First-principles data

r2SCAN gives the (100) surface of TiRuIrAl [F-43m] a surface energy per unit area of 3.18 J/m². r2SCAN gives MgNi2Ge [Fm-3m] an average volume per atom of 12.4 A^3/atom. Boltzmann equation in PET-OMat, on a structure that the potential relaxed and DFT didn't gives GdAlB2O6 [R-3] (temperature: 300) a MLIP-BTE fraction of phonon thermal conductivity arising from intermode tunneling at 300 K of 7.01 %, a four-phonon scattering rate normalized to the total rate for heat-carrying phonons at 300 K (BTE with MLP force constants) of 5.3 %, a MFP below which phonons contribute 50% of κ_lat at 300 K (ML potential, BTE) of 19.3 nm, a MLIP lattice thermal conductivity in the a direction at 300 K from the phonon BTE of 6.49 W m-1 K-1, a lattice thermal conductivity along the b axis at 300 K from the Boltzmann transport equation with a machine-learning potential of 6.49 W m-1 K-1 and a κ_L along c at 300 K (MLIP-BTE) of 6.50 W m-1 K-1. r2SCAN gives LaWB4 [Cmmm] a shear modulus of 168 GPa and a Young's modulus (Y) of 393 GPa. r2SCAN gives TiW6Re3 [P4/nmm] an average interband ε_2 from 800 to 2500 nm of 80.8, an average 700–1350 nm optical absorption per particle volume for a small spherical nanoparticle in water of 4.6 μm² per μm³ and an average 400–700 nm optical absorption per particle volume for a small spherical nanoparticle in water of 9.6 μm² per μm³. AMSET without the carriers' screening of phonons (r2SCAN's bands fitted to HSE06's, with spin-orbit coupling) predicts that HgCdTe2 [I-42d] (temperature: 600, bands: hse06, carriers: holes, doping: 19) has a μ_h (AMSET, 600 K) of 26 cm²/(V s), an AMSET hole mobility along the second-best axis at 600 K of 25 cm²/(V s), a ratio of POP to total scattering rate for holes in the pristine crystal at T = 600 K of 93 %, a 1/τ_POP (holes, pure crystal, 600 K) of 122.2 per ps, a hole mobility at p = 10¹⁹ cm⁻³ and 600 K (AMSET) of 24 cm²/(V s) and an AMSET-predicted p-type electrical conductivity at a carrier density of 10¹⁹ cm⁻³ and T = 600 K of 39 S/cm. HSE06 gives Si3As4O12 [P1] a theoretical band-gap energy of 5.02 eV. r2SCAN gives Hf2Ta2O9 [Amm2] an average volume per atom of 13.9 A^3/atom. r2SCAN predicts that TaBP2O9 [Cc] has a net spin moment of 0.00 μB per atom. r2SCAN+U gives Y3Cu3O8 [Cmc21] a largest local moment of 0.62 Bohr magnetons, a μ_0M_s of 0.00 T and an energy gain of the FM state over the most stable alternative spin configuration of -45.5 meV per magnetic atom. r2SCAN gives Rh2Pt [Immm] a Fermi velocity (RMS average) of 5.12 10⁵ m/s, a plasma energy along the a direction of 8.77 eV, a ħω_p,b of 8.34 eV and a Drude plasma frequency for E ∥ c of 8.51 eV. r2SCAN predicts that Nb3Be2Si2 [Immm] has a net spin moment of 0.00 μB per atom. r2SCAN+rVV10 predicts that yttrium tritelluride [P2_1/m] has an average volume per atom of 32.6 A^3/atom. r2SCAN gives TaFeB [P-62m] a net spin moment of 0.11 μB per atom. r2SCAN gives Cu3GaTe4 [Pmn2_1] a Fermi velocity (RMS average) of 4.11 10⁵ m/s, a plasma energy along the a direction of 3.14 eV, a ħω_p,b of 2.78 eV and a Drude plasma frequency for E ∥ c of 3.24 eV. r2SCAN+rVV10 gives SrPtH4 [I4/mcm] an E_form of -0.51 eV per atom. HSE06 gives CaLaHOCl2 [P4/nmm] a HSE06-calculated scattering efficiency S of the strongest Raman band above 50 cm⁻¹ of 62.7 10⁻⁹ per cm and steradian, a HSE06 differential Raman cross section per unit volume summed over all non-LO lines above 50 cm⁻¹ of 203.2 10⁻⁹ per cm and steradian, a fraction of the total integrated Raman intensity in the strongest peak (HSE06) of 31 % and a highest zone-centre vibrational wavenumber from HSE06, excluding the LO shift of 1031 cm-1. optB86b-vdW gives galena (lead monosulfide) [Fm-3m] an E_form of -0.60 eV per atom. In experiments on PbS (Fm-3m), the formation enthalpy is -100.4 kJ/mol (298 K). an independent-particle absorption spectrum (r2SCAN+rVV10, shifted to HSE06's gap) predicts that LiCu4B10C10N10I5 [P1] (gap: HSE06, wavelength: 589, thickness: 500) has a birefringence (λ = 589 nm) of 0.441. PBEsol gives tricobalt boride [Cmcm] a phonon contribution to the resistivity at T = 300 K along the best-conducting axis of 11.98 micro-ohm cm, a mean current spin polarization ⟨P⟩ (e-ph scattering only) of 70 %, a magnitude of the average transport spin polarization (electron–phonon scattering only) of 70 % and a highest spin polarisation of the phonon-limited conductivity along any direction of 85 %. r2SCAN predicts that ordered Hf0.5Ti0.5O2 [I4_1/amd] has a high-frequency dielectric constant of 4.63, a minimum optical phonon frequency at q = 0 of 105 cm-1 and a highest Γ-point phonon frequency including LO–TO splitting of 928 cm-1. r2SCAN gives ReNiB [Pnma] a net spin moment of 0.00 μB per atom. HSE06, on the structure from r2SCAN, of the electrons alone, at long wavelengths gives YHf3O3N3 [R-3] a HSE06 birefringence of 0.013 and a refractive index n (HSE06) of 2.306. r2SCAN predicts that the (012) surface of NbNiIr [Pnma] (non-spin-polarized) has a surface energy per unit area of 2.46 J/m².